Calculated properties

- HfPRh (space group Pnma, orthorhombic): TM computed band gap 0.00 eV
- 1T-PtS2: rVV10 computed band gap 0.32 eV [experiment: band gap 0.95 eV (layer-type structure)]
- Ge4MoTi (space group F222, orthorhombic): GGA-PBEsol computed band gap 0.00 eV
- CTe2 (space group P42/mnm, tetragonal), at 2 GPa: B3PW91 computed band gap 1.09 eV
- Ba2WInO6 (space group Fm-3m), on the lattice of Ba2WAlO6: LDA computed band gap 0.00 eV
- GaH5Na2 (space group P4/mmm, tetragonal): r2SCAN0 computed band gap 2.27 eV
- AlLa4SbSe2 (space group P2/m, monoclinic): r²SCAN computed band gap 0.00 eV
- Cd2Pb3S5 (space group I4/mmm, tetragonal): GGA-PBEsol computed band gap 0.39 eV
- C5H10N2S2 (space group C2/c, monoclinic): r2SCANh computed band gap 4.51 eV
- Cu3AgSn2S4Se2 (space group P1): TASK computed band gap 0.22 eV
- F3In2P3Sc2 (space group C2, monoclinic): HSE computed band gap 1.21 eV
- Al2GeSb2SnTe8 (space group Pm, monoclinic), on the lattice of Sc2SnGeSb2Te8: rev-vdW-DF2 (remark: doubtful: the gap is so narrow that the bands may be crossed or inverted) computed band gap 0.06 eV
- CdPbS2 (space group P3m1, trigonal): HSE06@PBE computed band gap 1.83 eV
- Ni7Pd9 (space group I4/mmm, tetragonal): HSE computed band gap 0.00 eV
- CoNi3Pd (space group Imm2, orthorhombic): r²SCAN computed band gap 0.00 eV
- K2NbS4V (space group P-6m2, hexagonal): LDA (VWN) computed band gap 0.23 eV
- Co4CuZr (space group F-43m, cubic), spins parallel: GGA-PBEsol computed band gap 0.00 eV
- arsenopyrite-type AsFeSe: HSE computed band gap 1.26 eV [experiment: band gap 0.6 eV (arsenopyrite type, ceramic, thermal gap, from resistivity at 600-900 K, resistivity vs temperature)]
- Co5Ir3 (space group Pmm2, orthorhombic): r²SCAN computed band gap 0.00 eV
- S4V5 (space group I4/m, tetragonal), +0.5% uniaxial strain along [001]: GGA-PBEsol computed band gap 0.00 eV
- MnPb4 (space group Fmmm, orthorhombic), on the lattice of MnSn4: GGA-PBEsol computed band gap 0.00 eV
- Cl2H5N (space group Imm2, orthorhombic), +3.6% shear strain between [010] and [001]: DD-RSH-CAM computed band gap 9.14 eV
- Ta5Ti3 (space group Im-3m): r2SCAN+D3(BJ)+SOC computed band gap 0.00 eV
- UPtSb (space group P63/mmc): HSE computed band gap 0.00 eV